First-principles data

Calculations on Li2SnO3 (Cmc21) with DFT (PBEsol) yield a lowest optical phonon at the zone centre (negative if imaginary) of 97.40 cm⁻¹. With SevenNet-0 (machine-learned potential), we obtain for ordered Li0.5Na0.5TaO3 (#38) a lowest optical phonon at the zone centre (negative if imaginary) of -179.3 cm⁻¹. With DFT-LDA, we obtain for half-Heusler CuMgSb (#216) (ε_biax = -1.5% in the (001) plane) a lowest optical phonon at the zone centre (negative if imaginary) of 176.0 cm⁻¹. With r2SCAN meta-GGA, we obtain for wurtzite HgTe (P63mc) a lowest optical phonon at the zone centre (negative if imaginary) of 17.09 cm⁻¹. With HSE06+D3(BJ), we obtain for C28H22O2S4 (#14) (under 1.5 GPa) (remark: doubtful: the cell isn't fully relaxed) a lowest optical phonon at the zone centre (negative if imaginary) of 17.08 cm⁻¹. Calculations on AlB2-type VB2 (P6/mmm) (-1.6% biaxial strain in the (0001) plane) with DFT-LDA yield a lowest optical phonon at the zone centre (negative if imaginary) of 508.6 cm⁻¹. With DFT (PBEsol), we obtain for CdGe4Se5 (#139) a lowest optical phonon at the zone centre (negative if imaginary) of -69.64 cm⁻¹. Calculations on Al5Sb3Se3 (#25) with DFT (PBEsol) yield a lowest optical phonon at the zone centre (negative if imaginary) of 39.92 cm⁻¹. With SevenNet-l3i5 (machine-learned potential), we obtain for La2Ni4CoSi3 (P-4m2) a lowest optical phonon at the zone centre (negative if imaginary) of 53.53 cm⁻¹. With PET-OMat-S (machine-learned potential), we obtain for TiNb2CrN4 (R3m) a lowest optical phonon at the zone centre (negative if imaginary) of 103.5 cm⁻¹. With PET-MAD-S 1.6 (machine-learned potential), we obtain for potassium hexafluoroiodate (#166) a lowest optical phonon at the zone centre (negative if imaginary) of -92.64 cm⁻¹. With MACE-MPA-0 (machine-learned potential), we obtain for Bi2NiO9Sr3 (#164) a lowest optical phonon at the zone centre (negative if imaginary) of -159.3 cm⁻¹. With PET-MAD-S 1.6 (machine-learned potential), we obtain for AuF6Tc (#148) a lowest optical phonon at the zone centre (negative if imaginary) of 54.03 cm⁻¹. With HISS, we obtain for Cl5K3Mn (#140) a lowest optical phonon at the zone centre (negative if imaginary) of -46.60 cm⁻¹. With DFT (PBEsol), we obtain for HgPb3Sn2Te6 (#12) a lowest optical phonon at the zone centre (negative if imaginary) of 19.53 cm⁻¹. Calculations on LuNaTe2 (#166) with PET-OMAD-S+D3(BJ) (machine-learned potential) yield a lowest optical phonon at the zone centre (negative if imaginary) of 91.15 cm⁻¹. With MACE-MPA-0 (machine-learned potential), we obtain for CuIn2SbSe2 (#119) a lowest optical phonon at the zone centre (negative if imaginary) of 40.65 cm⁻¹. Calculations on C2H7ClN4O5 (P21/c) (at 4 GPa) with PET-OMat-S+D3(BJ) (machine-learned potential) yield a lowest optical phonon at the zone centre (negative if imaginary) of 67.00 cm⁻¹. With MACE-MPA-0 (machine-learned potential), we obtain for Ca3Al3Sn2NbO14 (P321) a lowest optical phonon at the zone centre (negative if imaginary) of -57.30 cm⁻¹. With PET-OMat-S (machine-learned potential), we obtain for PbSeTe3Zn3 (#38) a lowest optical phonon at the zone centre (negative if imaginary) of -60.37 cm⁻¹. With DFT (PBEsol), we obtain for K2NbO4Tl (#121) a lowest optical phonon at the zone centre (negative if imaginary) of -59.12 cm⁻¹, a mean electronic relative permittivity of 3.592, a long-wavelength refractive index (mean over directions) of 1.895 and a birefringence (extraordinary less ordinary index) of 0.159. Calculations on CaFeGe2 (#63) with PET-OMat-S (machine-learned potential) (remark: doubtful: it relaxed to a cell whose proportions differ from the given one's by over 8%) yield a lowest optical phonon at the zone centre (negative if imaginary) of -143.3 cm⁻¹. Calculations on GeLiP (#160) with PET-OMat-S (machine-learned potential) yield a lowest optical phonon at the zone centre (negative if imaginary) of 175.9 cm⁻¹. Calculations on Li3PdGa3Sn2 (P-62m) with PET-MAD-S 1.6 (machine-learned potential) yield a lowest optical phonon at the zone centre (negative if imaginary) of 73.52 cm⁻¹. With PET-OMat-S (machine-learned potential), we obtain for ordered Mg1.5Zn0.5InPN4 (#1) a lowest optical phonon at the zone centre (negative if imaginary) of 107.4 cm⁻¹. With DFT (PBEsol), we obtain for AcCsS2 (#194) a lowest optical phonon at the zone centre (negative if imaginary) of 29.02 cm⁻¹. Calculations on La3N3P2Zn2 (#139) with MACE-MPA-0 (machine-learned potential) yield a lowest optical phonon at the zone centre (negative if imaginary) of 57.57 cm⁻¹. Calculations on Cu3PtZn (#15) with PET-OMat-S (machine-learned potential) yield a lowest optical phonon at the zone centre (negative if imaginary) of 53.09 cm⁻¹. With SevenNet-0 (machine-learned potential), we obtain for Ni3Ti5 (#123) a lowest optical phonon at the zone centre (negative if imaginary) of 62.26 cm⁻¹. With MACE-MPA-0 (machine-learned potential), we obtain for Au4Ni (#139) a lowest optical phonon at the zone centre (negative if imaginary) of 46.40 cm⁻¹. With PET-OMat-S (machine-learned potential), we obtain for Al3As2Sb (#164) a lowest optical phonon at the zone centre (negative if imaginary) of 51.19 cm⁻¹. With DFT (PBEsol), we obtain for FH5Rb2Si (#107) a lowest optical phonon at the zone centre (negative if imaginary) of 77.99 cm⁻¹.